DFT results

1. C₂H₆ on a Ge(100)-(2×1) slab whose dimers each hold one OH and one H, with all OH on the same side of the row, coverage 0.78 × 10¹⁴ cm⁻², molecular state: HSE06-D3//r²SCAN+rVV10 (remark: not checked against measurements) adsorption energy, negative when adsorption is favourable -0.23 eV
2. SiBrI3 adsorbed on Si-terminated ZrSi2(021) (axes c < a < b): r²SCAN+rVV10//rev-vdW-DF2 (remark: the same calculation in rev-vdW-DF2 missed its lab check; an adsorbed state has a lower form, perhaps behind a barrier; some starts fell apart, so it may be short-lived) surface binding energy of the adsorbate, Eb (negative if bound) -0.70 eV, formation energy relative to HBr(g), SiH₄(g), HI(g) and H₂(g) -3.54 eV
3. H₂ on Al/Ir-terminated IrAl(110) with 8.8 preadsorbed Cl atoms/nm², A = 1.02 nm²: r²SCAN+rVV10//rev-vdW-DF2 (remark: the same calculation in rev-vdW-DF2 missed its lab check on clean surfaces) surface binding energy of the adsorbate, Eb (negative if bound) -0.04 eV
4. PH₃ on chlorinated α-Al₂O₃(0001) exposing 5.1 terminal Cl and 5.1 bridging OH per 100 Å², coverage 0.73 × 10¹⁴ cm⁻², molecular state: ωB97M-V//r²SCAN+rVV10 (remark: not checked against measurements) adsorption energy, negative when adsorption is favourable -0.42 eV
5. CH4 adsorbed on α-quartz SiO2(0001) with 9.7 F per nm², coverage 0.70 per nm², intact: HSE06-D3//r²SCAN+rVV10 (remark: not checked against measurements) adsorption energy, negative when adsorption is favourable -0.13 eV
6. Ti(N(CH3)2)4 adsorbed on Si-terminated C54-TiSi2(111) precovered with 13.2 H per nm², A = 1.82 nm²: r²SCAN+rVV10//rev-vdW-DF2 (remark: the same calculation in rev-vdW-DF2 missed its lab check on clean surfaces; the surface itself rearranges; the layer rearranges into a lower form than its reference; the layer has a lower arrangement that the search missed; the search may have missed a lower arrangement of the layer; may include a further rebuilding of the surface) surface binding energy of the adsorbate, Eb (negative if bound) -1.69 eV
7. BMe3 adsorbed on bare monoclinic HfO2(-111), coverage 0.76 × 10¹⁴ cm⁻², molecular state: ωB97M-V//r²SCAN+rVV10 (remark: not checked against measurements) adsorption energy, negative when adsorption is favourable -1.42 eV
8. SiH₃CH₃ adsorbed on Si-terminated tetragonal MoSi₂(112) precovered with 1.8 C₆H₆ per nm², A = 1.65 nm²: optB88-vdW//rev-vdW-DF2 (remark: the same calculation in rev-vdW-DF2 missed its lab check on clean surfaces) surface binding energy of the adsorbate, Eb (negative if bound) -0.52 eV
9. MeOH adsorbed on fluorinated monoclinic ZrO2(001), with 7.5 bridging F per nm², coverage 0.93 per nm², intact: ωB97M-V//r²SCAN+rVV10 (remark: not checked against measurements) adsorption energy, negative when adsorption is favourable -1.45 eV
10. Ni(Me-amd)2 adsorbed on Ni/Si-terminated NiSi(111) precovered with 1.3 Me-amd per nm², 1.54 nm² cell, Me-amd: N,N'-dimethylacetamidinate: r²SCAN+rVV10//rev-vdW-DF2 (remark: the same calculation in rev-vdW-DF2 missed its lab check on clean surfaces) surface binding energy of the adsorbate, Eb (negative if bound) -4.61 eV, ΔΔE_ads vs. clean surface (positive = weaker binding) 0.73 eV
11. Si₂H₆ adsorbate on a tetragonal WSi₂(112) slab with Si termination and a pre-existing Si adlayer of 9.6 atoms/nm², A = 1.24 nm²: r²SCAN+rVV10//rev-vdW-DF2 (remark: the same calculation in rev-vdW-DF2 missed its lab check on clean surfaces; the surface itself rearranges) surface binding energy of the adsorbate, Eb (negative if bound) -0.73 eV, ΔΔE_ads vs. clean surface (positive = weaker binding) -0.34 eV
12. CH₃CH₂OH on MeCp-covered Rh(111) (MeCp coverage 1.9 nm⁻²), A = 1.57 nm²: r²SCAN+rVV10//rev-vdW-DF2 (remark: the same calculation in rev-vdW-DF2 missed its lab check on clean surfaces; the slab's lower magnetic state isn't used) surface binding energy of the adsorbate, Eb (negative if bound) -0.79 eV